DFT results

PBEsol gives Rb₂GeH₅F (space group I4mm) (lattice fixed to that of Rb₂SiH₅F) an elastic constant C33 of 27.18 GPa, an elastic constant C44 of 9.93 GPa, a Poisson's ratio (Hill average) of 0.296, a longitudinal speed of sound in a polycrystal of 3.146 km/s, a transverse speed of sound in a polycrystal of 1.693 km/s and an elastic Debye temperature of 229.3 K.